First-principles data

* Sr2TiPbO6 [I4/m, No. 87]: SevenNet-l3i5 (machine-learned potential) V/N 13.7 Å³ per atom
* LiNi2Sn [Fm-3m, No. 225]: DFT-PBEsol DOS near EF (about ±0.2 eV) 0.611 states/eV per atom, mean magnitude of the group velocity on the Fermi surface 5.323 10⁵ m/s, isotropic shear modulus μ (Hill approximation) 29.36 GPa, VRH-averaged elastic modulus E 81.73 GPa, stiffness matrix element C11 131.1 GPa, stiffness matrix element C12 122.9 GPa